- ZB AsGa, O–vacancy complex (OAs–VGa), C3v-symmetric defect, net charge 0: PBEsol at r2SCAN's lattice (remark: another spin is lower in r2SCAN) mean bond length d_O–Ga from the defect O to its 3 nearest Ga atoms (64-atom host supercell, 1×1×1 k-mesh) 2.001 Å